First-principles data

gallium(III) nitride, Ca replacing Ga adjacent to Ca replacing Ga, charge -1, spin 1/2, about Cs symmetry, nucleus: Ga with 4 N at 1.93 to 1.95 Å, 4.66 Å from the atom with the most spin, mean of 2 alike by DD-PBE0 on HSE06 geometries -> ⁶⁹Ga quadrupole coupling constant -3.99 MHz, Voronoi spin population of the atom 0.003 electrons